With HSE06 hybrid DFT, we obtain for a neutral vacant arsenic site in Sc3As2Te (P63/mmc, #194) (48-atom cell) a density of states within about 0.4 eV of the Fermi energy of 0.296 states/eV per atom.
Calculations on a (001)-oriented surface of Ti2NbIn (Cmcm, #63) (4.7 Å film) with HSE12s (remark: doubtful: it includes the strain energy of another functional's geometry) yield a surface formation energy of 1.81 J m⁻².
Calculations on a (110)-oriented surface of Ca2AgIn (Pmma, #51) (9.1 Å film) with DFT (PBEsol) yield an E_vac − EF of 3.14 eV.
Calculations on the (010) surface of AuAlS2 (P2/c) (3.5 Å film) with HSE03 (remark: doubtful: it includes the strain energy of another functional's geometry) yield a surface formation energy of 0.05 J m⁻².